Calculated properties

According to r2SCAN molecular dynamics, the recoil ejection of Mo from the surface of initially bare Mo(110), then modified (added H: 1.2 per nm²) (kick along the outward normal to the Mo atom, which has 10 Mo-Mo and 1 Mo-H bonds to the surface and lies 1.11 Å below the highest atom, 0.84 nm² cell at 0 K, one trajectory after a recoil of 7.981 eV) has a kinetic energy of the Mo along the normal (at 13.99 fs) of 6.99 eV, a kinetic energy of the Mo along the normal (at 27.19 fs) of 5.83 eV, a kinetic energy of the Mo along the normal (at 42.59 fs) of 4.66 eV, a kinetic energy of the Mo along the normal (at 60.19 fs) of 3.52 eV, a kinetic energy of the Mo along the normal (at 79.99 fs) of 2.50 eV and a kinetic energy of the Mo along the normal (at 106.39 fs) of 1.60 eV.
According to TASK on r2SCAN geometries, Zn2SnO4 (P4122) with In on 3.12% of the Zn sites (7.7×10²⁰ cm⁻³) (periodic array of neutral dopants, site beside 6 O, at the undoped r2SCAN lattice, site symmetry 2, no spin-orbit coupling) (remark: not checked against measurements; another form is close in energy, and other methods may prefer it) has a shift on doping of the lowest level into which the valence band edge splits of -0.240 eV, a spectral weight of the lowest level into which the valence band edge splits of 7 %, a shift on doping of the second-lowest level into which the valence band edge splits of -0.008 eV and a spectral weight of the second-lowest level into which the valence band edge splits of 87 %.
According to HSE06 ΔSCF on r2SCAN+rVV10 geometries, an O atom (bonded to O and 2 Hf of the surface) of adsorbed atomic O on bare monoclinic HfO2(001) (coverage 0.95 per nm²) (remark: not checked against measurements; the surface is metastable, as it has a lower form; less sure, as electrons probably drifted into a level that the hole pulls down) has a core-level O 1s binding-energy shift (relative to O bonded to 2 H in gaseous H2O) of -1.98 eV.
According to TASK, near-interface W_Hf in an a-HfO₂/a-SiO₂ stack (0.3 Å into the amorphous HfO2 from interface 2, at a site bonded to 7 O) (remark: one site in one model; not converged with the cell's size; the same calculation in HSE06 missed its lab check) has a transition level above valence band of amorphous HfO2 (+2/+1) of 2.18 eV and a transition level above valence band of amorphous HfO2 (+1/0) of 2.80 eV.
At the optB86b-vdW on r2SCAN geometries level, Bi migration by the interstitial mechanism in WN (space group Pm-3m) (remark: not checked against measurements) shows an energy of the true interstitial above the lowest form, where it takes a host atom's site of 2.19 eV.
At the LAK ΔSCF on r2SCAN geometries level, an Al atom (bonded to 4 O at 1.78 to 1.90 Å and 1 N at 1.95 Å; 2.4 Å into the amorphous Al2O3 from the electrode's outer plane) in a stack of a-Al₂O₃ between two TaN(001) contacts (remark: atoms' shifts narrowly missed their lab check; one small model of the interface; the stack has a lower, rebuilt form; the shift's zero is unsure by a few tenths of an eV; the frozen core made Al's shifts 12% off in test molecules) shows a core-level Al 2p binding-energy shift (relative to the mean line 3 to 5.5 Å from the metal in the amorphous Al2O3) of -0.26 eV.
According to HSE06, In on Sn's site next to Nb on Sn's site in rutile SnO2 (space group P42/mnm) (charge +1, spin 1/2, about Cs symmetry, nucleus: Nb with 6 O at 1.90 to 2.05 Å, part of the defect, 5.02 Å from the atom with the most spin) (remark: transition-metal guests' couplings missed their lab check) has an isotropic ⁹³Nb hyperfine coupling a of -0.12 MHz and an axial ⁹³Nb hyperfine coupling b (A∥ = a + 2b) of 0.14 MHz.
At the optB86b-vdW on r2SCAN geometries level, vacancy-mediated migration of Au in IrO₂ (iridium(IV) oxide) (space group #136) (on Ir's site, paired with a vacancy of Ir) (remark: the same calculation in r2SCAN missed its lab check; a structure wasn't relaxed in its final electronic state) shows an activation energy of diffusion at a fixed vacancy concentration of 4.16 eV.
At the HSE06 level, a substitutional Co impurity at the Y site in YAG (yttrium aluminium garnet) (space group #230) (remark: less sure for a partly filled d or f shell; the carriers may be the host's own; a charge may not be stable; the host's gap may be too narrow; this method missed its lab check) shows a transition level above valence band (+2/+1) of 0.41 eV and a transition level below conduction band (+2/+1) of 5.87 eV.
At the rev-vdW-DF2 level, NH₃ adsorbed on the Ru(0001) surface precovered with 6.9 × 10^14 Cl atoms/cm² (1.02 nm² cell) shows a shortest bond from adsorbate N to surface Ru of 2.15 Å and a N-H bond length within the adsorbate of 1.03 Å.
At the r2SCAN level, heavily Si-doped GaAlAs₂ (P-4m2) with 6.25% substitution on the Al sublattice (6.8×10²⁰ cm⁻³) (ordered alloy, periodic array of neutral dopants, at the undoped r2SCAN lattice, no spin-orbit coupling) (remark: the same calculation in HSE06 missed its lab check; the sampled k-points may miss some valleys) shows a rise of the absorption edge (undoped host with as many electrons in jellium) of 0.365 eV, an optical effective mass (undoped host with as many electrons in jellium) of 0.329 m_e and a unscreened plasma energy (undoped host with as many electrons in jellium) of 1.69 eV.
At the r2SCAN level, an O atom (bonded to 1 In and 2 Ga; 3.21 Å from the defect) at an O vacancy with one H 2.6 Å away (charge -1; as H on metal; the missing O was bonded to 3 In; the metals nearest to the vacant site are In at 1.5 Å, In at 2.0 Å, In at 2.3 Å, Ga at 3.1 Å and Zn at 3.2 Å) in In-Ga-Zn oxide (amorphous, 2:3:1 metal atomic ratio) (remark: such values missed their lab check; a learned potential made the glass; metals trap two of the electrons, and in HSE06 such forms are almost never as stable as charge +1) shows a quadrupole coupling C_Q of ¹⁷O of 5.91 MHz and a field-gradient asymmetry η of 0.33.
According to dielectric-dependent r2SCAN hybrid on r2SCAN geometries, interstitial Li at the P core of the perfect 60° dislocation in GaP (gallium monophosphide) (space group #216) (Burgers vector 1/2⟨110⟩, line along ⟨110⟩, glide plane (111), core structure: glide set, with a 5/7 ring and a single period, one defect per 15.4 Å of line) (remark: the same calculation in r2SCAN missed its lab check in Si; includes the potential of a charged line, which depends on the cell) has a binding energy to the dislocation (positive if they attract, charge +1) of 0.80 eV.
According to HSE06 ΔSCF on r2SCAN+rVV10 geometries, a surface Al atom (bonded to 5 O, and to Cl of the adsorbate; 1.6 Å below the adsorbate-free surface's top heavy atom) beside reacted SiH2Cl2 (split into ClH2Si (on O) and Cl (on Al)) on α-Al₂O₃ with a hydroxylated (11̄02) facet carrying terminal OH at 4.1 nm⁻² and bridged OH at 4.1 nm⁻² (coverage 0.82 per nm²) (remark: its lab check passed, but had no case like this; other products may be lower) has a core-level Al 2p3/2 binding-energy shift (relative to the substrate's own line) of 0.35 eV.
According to r2SCAN ΔSCF on r2SCAN+rVV10 geometries, a C atom (bonded to H and 2 C; C-C 1.38 to 1.43 Å) of intact adsorbed Pt(MeCp)Me3 on bare GaN(10-10) (coverage 1.01 per nm²) (remark: not checked against measurements; partly dissociated, with a bond stretched by over 18%; at best metastable, as a reacted form is lower) has a core-level C 1s binding-energy shift (relative to C bonded to H, 2 C and Pt in gaseous Pt(MeCp)Me3, 1.41, 1.43 and 2.33 Å from its heavy neighbours) of -1.05 eV, an initial-state part of the C 1s shift (relative to C bonded to H, 2 C and Pt in gaseous Pt(MeCp)Me3, 1.41, 1.43 and 2.33 Å from its heavy neighbours) of 0.40 eV and a final-state (screening) part of the C 1s shift (relative to C bonded to H, 2 C and Pt in gaseous Pt(MeCp)Me3, 1.41, 1.43 and 2.33 Å from its heavy neighbours) of -1.45 eV.
At the PBEsol level, Be-vacancy-assisted migration of Be-site Zn in alpha-beryllium monoxide (path: the lowest for long-range travel within one plane, charge -2) (remark: not checked against measurements) shows a migration barrier of 1.59 eV.